DFT results

NaCuCrSe3 (P2_1/m, No. 11)
functional: r2SCAN
formation energy: -0.77 eV per atom

Ba2UPuO6 (I4/m, No. 87)
functional: r2SCAN+U
first-neighbor distance r(U–O): 2.16 Å
first-neighbor distance r(Pu–O): 2.30 Å
first-neighbor distance r(Ba–O): 2.79 Å

Ca2Ni3Ir (R-3m, No. 166)
functional: r2SCAN
modulus of rigidity (G): 55.9 GPa
Young's modulus: 145 GPa
Poisson's ratio: 0.30
crystallographic density Dx: 7.93 g cm⁻³
hydrostatic bulk modulus: 121 GPa
universal anisotropy index (5G_V/GR + KV/KR − 6): 0.19

Pd2CuAu (P4/mmm, No. 123)
functional: r2SCAN
magnitude of CQ(Cu): 5.23 MHz
max. NQR freq. (Cu): 2.61 MHz

Ti7SiN8 (Fm-3m)
functional: r2SCAN
PDOS(EF) of titanium 3d orbitals per eV per atom of Ti: 0.92
PDOS(EF) of silicon 3p orbitals per eV per atom of Si: 0.016
PDOS(EF) of nitrogen 2p orbitals per eV per atom of N: 0.095

Y4RhAl (F-43m, No. 216)
functional: r2SCAN
cell volume per atom: 25.7 Å³ per atom

ReOBr4 (I4/m, No. 87)
functional: r2SCAN+rVV10
ε′(633 nm): 2.7
imaginary part of the dielectric function at 633 nm: 15

La3YTe6 (R-3, No. 148)
functional: r2SCAN+rVV10
5d-projected electron count per La site in the occupied bands: 1.8
4f-projected electron count per La site in the occupied bands: 0.2
VBM-referenced center of mass of the occupied La 4f partial DOS: -1.12 eV
4d-projected electron count per Y site in the occupied bands: 1.9
5s-projected electron count per Te site in the occupied bands: 1.7
VBM-referenced center of mass of the occupied Te 5s partial DOS: -10.19 eV

TiAsTe4 (C2/m, No. 12)
functional: r2SCAN+rVV10
PDOS(EF) of titanium 3d orbitals per eV per atom of Ti: 0.48
PDOS(EF) of arsenic 4s orbitals per eV per atom of As: 0.097
PDOS(EF) of arsenic 4p orbitals per eV per atom of As: 0.10
PDOS(EF) of tellurium 5s orbitals per eV per atom of Te: 0.008
PDOS(EF) of tellurium 5p orbitals per eV per atom of Te: 0.47

RhPd3Pt4 (Immm)
functional: r2SCAN
imaginary part of the interband dielectric function at 3 eV: 9.4
imaginary part of the interband dielectric function at 5 eV: 4.6

Sc3Mg2Hf2 (Cmmm, No. 65)
functional: r2SCAN
remark: metallic, and in good metals electrons carry most of the heat
Pugh's ductility index (B/G): 1.77
longitudinal sound velocity: 4.41 km/s
shear wave velocity: 2.51 km/s
average sound speed v_avg: 2.79 km/s
θD: 290 K
minimum lattice thermal conductivity: 0.64 W/mK

Ag2ZnIn (P4mm, No. 99)
functional: r2SCAN
cell volume per atom: 18.1 Å³ per atom

Al2Sn2Se5 (C2/m, No. 12)
functional: r2SCAN+rVV10 shifted to the HSE06 gap
calculated absorption edge offset above Eg: 0.60 eV
photon energy at which the direct absorption coefficient reaches 10 μm⁻¹: 1.98 eV
α at 589 nm (direct transitions only): 14 per μm
theoretical maximum power conversion efficiency of a 0.5 μm thick solar cell from direct absorption: 17.1 %

Fe2Ni2Cu (C2/m, No. 12)
functional: r2SCAN
plasma frequency ωp: 6.32 eV
Fermi-surface rms average of vF: 5.46 ×10⁵ m/s
figure of merit ρ0λ: 9.06 ×10⁻¹⁶ Ω m²
min. plasma freq.: 6.26 eV
largest intraband plasma frequency: 6.40 eV
figure of merit ρλ along the optimal transport axis: 8.79 ×10⁻¹⁶ Ω m²

C8H7NO3S (P2_1/m, No. 11)
functional: r2SCAN+rVV10
2p-projected electron count per N site in the occupied bands: 3.5
VBM-referenced center of mass of the occupied N 2p partial DOS: -4.58 eV
3p-projected electron count per S site in the occupied bands: 1.7
VBM-referenced center of mass of the occupied S 3p partial DOS: -7.06 eV

Hf6AuAl2 (P-62m, No. 189)
functional: r2SCAN
Vzz(Al): 3.40 ×10²¹ V/m²
aluminum electric field gradient (EFG) asymmetry parameter: 0.00
magnitude of CQ(Al): 12.1 MHz
max. NQR freq. (Al): 3.62 MHz

La3Pd2Sn2 (Pbcm, No. 57)
functional: r2SCAN
first-neighbor distance r(Pd–Sn): 2.74 Å
first-neighbor distance r(La–Pd): 3.00 Å
first-neighbor distance r(La–Sn): 3.30 Å

indium monotelluride (P6_3/mmc, No. 194)
functional: r2SCAN+rVV10
mean In Bader volume: 22.9 Å^3
mean Te Bader volume: 37.0 Å^3

KNa4Cl5 (R-3m)
functional: r2SCAN
formation energy relative to the convex hull: 12 meV per atom
cohesive energy: 3.28 eV per atom
crystallographic density Dx: 2.16 g cm⁻³

Sr2CaPbBr8 (P2/m, No. 10)
functional: r2SCAN+rVV10 shifted to the HSE06 gap
n (λ = 589 nm, E at 43° to a): 1.87
refractive index at 589 nm at 43° to the c axis: 1.90
refractive index nb at 589 nm: 1.93

V6IrAs (Pm-3, No. 200)
functional: r2SCAN
cell volume per atom: 13.3 Å³ per atom

hexagonal Laves phase LaOs2
functional: r2SCAN
(ρλ)_max (worst transport axis): 14.8 ×10⁻¹⁶ Ω m²

CuMnF6 (P-1, No. 2)
functional: r2SCAN+U
formation energy relative to the convex hull: 0.0 meV per atom
crystallographic density Dx: 4.19 g cm⁻³

YPd2Zn3 (P6/mmm)
functional: r2SCAN
remark: metallic, and in good metals electrons carry most of the heat
Pugh's ductility index (B/G): 2.53
longitudinal sound velocity: 4.69 km/s
shear wave velocity: 2.39 km/s
average sound speed v_avg: 2.68 km/s
θD: 311 K
minimum lattice thermal conductivity: 0.80 W/mK

Ba2La3S6 (C2/m, No. 12)
functional: r2SCAN+rVV10
remark: metallic, and in good metals electrons carry most of the heat
Pugh's ductility index (B/G): 1.87
longitudinal sound velocity: 4.49 km/s
shear wave velocity: 2.51 km/s
average sound speed v_avg: 2.79 km/s
θD: 265 K
minimum lattice thermal conductivity: 0.54 W/mK

Ca3Al2Sn4 (C2/m, No. 12)
functional: r2SCAN
average net Bader charge per Ca atom: 1.38 e
average net Bader charge per Al atom: 0.97 e
average net Bader charge per Sn atom: -1.52 e

NaBa2AcSe4 (P2/m, No. 10)
functional: HSE06
calculated energy band gap: 2.28 eV

Cs2HgZn2Se4 (C2/m, No. 12)
functional: HSE06
calculated lowest direct bandgap: 1.71 eV
calculated band gap with SOC: 1.68 eV
calculated minimum direct band gap with spin-orbit coupling: 1.70 eV

Ru5Pt (Amm2, No. 38), Ru-99 Mossbauer data
functional: r2SCAN
average isomer shift relative to Ru metal: -0.04 mm/s

Ca2Ni2In (Immm, No. 71)
functional: r2SCAN
average net Bader charge per Ca atom: 1.30 e
average net Bader charge per Ni atom: -0.99 e
average net Bader charge per In atom: -0.62 e

Rb3Mn2Cl4F3 (Imm2, No. 44)
functional: r2SCAN+U
VB1–VB2 splitting in the spin channel of the VBM: 0.00 eV

NbV6Mo2 (C2/m, No. 12)
functional: r2SCAN
mean Nb Bader volume: 16.3 Å^3
mean V Bader volume: 12.6 Å^3
mean Mo Bader volume: 18.6 Å^3